We ran transition-state theory on HSE06-D3(BJ)//r2SCAN+rVV10 on the reaction O-[C4H12NSi]* + Ru(EtCp)2 → O-Ru(EtCp)* + [C4H12NSi]EtCp (Ru(EtCp)2 = bis(ethylcyclopentadienyl)ruthenium) at a full inhibitor layer of bis(dimethylamino)dimethylsilane (bound by SiMe2(NMe2)2 + H* → SiC4H12N* + C2H7N; 0.7 per nm²) on methylated a-SiO2 representing SiOCH, with surface densities of 2.8 nm⁻² for Si-CH3 and 1.4 nm⁻² for OH (10 Pa gas pressure, 1.45 nm² cell) (remark: not checked against measurements; a higher saddle may lie on the way; from a constrained structure, not a true saddle; one patch of a glass that a learned potential made; the slab may have a lower form; with estimated vibrations) and found that its base-10 logarithm of the unimolecular rate constant from the adsorbed state in s⁻¹ at 250 °C is -26.6.
When CH2CHCHCH* + O* → CH2CHCCH* + OH* on Ru(10-15) is calculated with harmonic transition-state theory on rev-vdW-DF2 (remark: this method missed its lab check on barriers), the log10 of the forward rate constant in s⁻¹ at 200 °C, per site at unit coverages is -2.4, the log10 of the forward rate constant in s⁻¹ at 300 °C, per site at unit coverages is 0.3, the log10 of the forward rate constant in s⁻¹ at 400 °C, per site at unit coverages is 2.2 and the lg(k_rev/s⁻¹) at 300 °C, site-normalised, unit coverages is -0.3.